r2SCAN predicts that the Ru_Cu–S_Cu defect pair in Cu (copper) (space group Fm-3m) (cell with 108 lattice sites, actual separation 4.48 Å, nominal site separation 4.37 Å, 2 mutual host neighbours) has a shortest S-Cu distance of 2.49 Å and a displacement of S off the lattice site of 0.10 Å.